Computed values

- amorphous SiO2 with 1.4 free OH per nm², ligand transfer O* + NbCl5 → O-NbCl4* + Cl*, which hands Cl to a top Si atom (originally bonded to 4 O), 1.45 nm² cell: r2SCAN+rVV10 (remark: one patch of a glass that a learned potential made; the site is in a strained three-membered ring; the surface is metastable, as it has a lower form) chlorine-silicon distance in the transition-state geometry, for the bond that forms 2.73 Å, niobium-oxygen distance in the transition-state geometry, for the bond that forms 2.07 Å, r(Nb-Cl) at the TS, bond broken 2.52 Å, lower bound on the barrier's imaginary frequency along the reaction coordinate at the transition state 161 cm⁻¹